First-principles data

* orthorhombic LaPdSi2 (Cmcm), +0.75% (001) biaxial strain: CHGNet 0.3.0 (machine-learned potential) average volume per atom 19.9 Å³ per atom